DFT results

We ran r2SCAN shifted to the HSE06 gap on orthorhombic AmAl₃SrO₇ (Cmm2) and found that its threshold energy for direct absorption of 1 per micrometer is 3.70 eV, its calculated absorption onset energy minus bandgap is 0.15 eV, its threshold energy for direct absorption of 10 per micrometer is 5.72 eV, its linear absorption coefficient (direct transitions, 589 nm) is 0.00 per μm and its ideal solar conversion efficiency of a 0.5 micron thick PV cell without phonon-assisted absorption is 0.3 %.
When rhombohedral ScY₃K₄S₈ (R3̄m) is calculated with r2SCAN+rVV10 shifted to the HSE06 gap, the threshold energy for direct absorption of 1 per micrometer is 3.69 eV, the calculated absorption onset energy minus bandgap is 0.60 eV, the threshold energy for direct absorption of 10 per micrometer is 3.91 eV, the linear absorption coefficient (direct transitions, 589 nm) is 0.00 per μm and the ideal solar conversion efficiency of a 0.5 micron thick PV cell without phonon-assisted absorption is 0.9 %.
We ran r2SCAN+rVV10 shifted to the HSE06 gap on rhombohedral ErCsSe₂ (R3̄m) (remark: 4f levels left out) and found that its threshold energy for direct absorption of 1 per micrometer is 3.37 eV, its calculated absorption onset energy minus bandgap is 0.80 eV, its threshold energy for direct absorption of 10 per micrometer is 3.44 eV, its linear absorption coefficient (direct transitions, 589 nm) is 0.00 per μm and its ideal solar conversion efficiency of a 0.5 micron thick PV cell without phonon-assisted absorption is 1.3 %.
We ran r2SCAN+U shifted to the HSE06 gap on orthorhombic VZnFrF₆ (Imma) and found that its threshold energy for direct absorption of 1 per micrometer is 6.10 eV, its calculated absorption onset energy minus bandgap is 2.40 eV, its threshold energy for direct absorption of 10 per micrometer is 7.44 eV, its linear absorption coefficient (direct transitions, 589 nm) is 0.00 per μm and its ideal solar conversion efficiency of a 0.5 micron thick PV cell without phonon-assisted absorption is 0.0 %.
We ran r2SCAN shifted to the HSE06 gap on orthorhombic WKSbO₆ (Ima2) and found that its threshold energy for direct absorption of 1 per micrometer is 4.71 eV, its calculated absorption onset energy minus bandgap is 0.26 eV, its threshold energy for direct absorption of 10 per micrometer is 4.96 eV, its linear absorption coefficient (direct transitions, 589 nm) is 0.00 per μm and its ideal solar conversion efficiency of a 0.5 micron thick PV cell without phonon-assisted absorption is 0.0 %.
We ran r2SCAN shifted to the HSE06 gap on FrCa2Ta3O10 (P4/mmm) and found that its threshold energy for direct absorption of 1 per micrometer is 4.82 eV, its calculated absorption onset energy minus bandgap is 1.18 eV, its threshold energy for direct absorption of 10 per micrometer is 5.71 eV, its linear absorption coefficient (direct transitions, 589 nm) is 0.00 per μm and its ideal solar conversion efficiency of a 0.5 micron thick PV cell without phonon-assisted absorption is 0.0 %.
When monoclinic vanadyl phosphate (P2₁/c) is calculated with r2SCAN shifted to the HSE06 gap, the threshold energy for direct absorption of 1 per micrometer is 3.43 eV, the calculated absorption onset energy minus bandgap is 0.16 eV, the threshold energy for direct absorption of 10 per micrometer is 3.69 eV, the linear absorption coefficient (direct transitions, 589 nm) is 0.00 per μm and the ideal solar conversion efficiency of a 0.5 micron thick PV cell without phonon-assisted absorption is 1.6 %.
We ran r2SCAN shifted to the HSE06 gap on orthorhombic TcAcNa₂N₄ (Pmn2₁) and found that its threshold energy for direct absorption of 1 per micrometer is 3.06 eV, its calculated absorption onset energy minus bandgap is 0.04 eV, its threshold energy for direct absorption of 10 per micrometer is 3.23 eV, its linear absorption coefficient (direct transitions, 589 nm) is 0.00 per μm and its ideal solar conversion efficiency of a 0.5 micron thick PV cell without phonon-assisted absorption is 3.8 %.
We ran r2SCAN+U+rVV10 shifted to the HSE06 gap on monoclinic SnTiCsCl₆ (C2) and found that its threshold energy for direct absorption of 1 per micrometer is 2.80 eV, its calculated absorption onset energy minus bandgap is 0.05 eV, its threshold energy for direct absorption of 10 per micrometer is 3.49 eV, its linear absorption coefficient (direct transitions, 589 nm) is 0.00 per μm and its ideal solar conversion efficiency of a 0.5 micron thick PV cell without phonon-assisted absorption is 4.0 %.
We ran r2SCAN shifted to the HSE06 gap on monoclinic EuPS₃ (P2₁/c) and found that its threshold energy for direct absorption of 1 per micrometer is 2.82 eV, its calculated absorption onset energy minus bandgap is 0.07 eV, its threshold energy for direct absorption of 10 per micrometer is 3.00 eV, its linear absorption coefficient (direct transitions, 589 nm) is 0.00 per μm and its ideal solar conversion efficiency of a 0.5 micron thick PV cell without phonon-assisted absorption is 6.8 %.
When tetragonal manganese(III) fluoride (P4₂/mnm) is calculated with r2SCAN+U shifted to the HSE06 gap, the threshold energy for direct absorption of 1 per micrometer is 3.25 eV, the calculated absorption onset energy minus bandgap is 0.01 eV, the threshold energy for direct absorption of 10 per micrometer is 3.26 eV, the linear absorption coefficient (direct transitions, 589 nm) is 0.00 per μm and the ideal solar conversion efficiency of a 0.5 micron thick PV cell without phonon-assisted absorption is 2.6 %.
When monoclinic Na₂B₂S₇ (C2/c) is calculated with r2SCAN shifted to the HSE06 gap, the threshold energy for direct absorption of 1 per micrometer is 3.80 eV, the calculated absorption onset energy minus bandgap is 0.28 eV, the threshold energy for direct absorption of 10 per micrometer is 4.22 eV, the linear absorption coefficient (direct transitions, 589 nm) is 0.00 per μm and the ideal solar conversion efficiency of a 0.5 micron thick PV cell without phonon-assisted absorption is 0.3 %.